With hybrid DFT (HSE06), we obtain for an iridium interstitial ($\mathrm{Ir_{i}}$) in diamond cubic Si (energetically preferred configuration in each charge state) a relaxation volume (charge state -1, electron reservoir at the VBM) of 8.1 Å3, a ΔV$_{rel}$ (q = -1, E$_F$ = E$_C$) of 11.0 Å3, a strain derivative of the defect formation energy, dE_f/dε, for biaxial tension in the (001) plane, q = -1, E$_F$ at the VBM of -62 meV/% and a ∂E$_{form}$/∂ε for [110] uniaxial loading with free lateral relaxation, tensile strain positive, charge -1, Fermi energy at the VBM of -29 meV/%.
With G₀W₀@r²SCAN + r²SCAN relaxation energies, we obtain for a platinum interstitial ($\mathrm{Pt_{i}}$) in ferroelectric orthorhombic ZrO$_2$ (remark: a lower state may be missing; the guest may have taken a host atom's site; spin-orbit coupling matters here, and is left out; less sure for a partly filled d or f shell; the host's gap may be too narrow; not converged with the cell's size; not checked against measurements) a (−2/0) thermodynamic transition level above the valence band edge of 3.70 eV.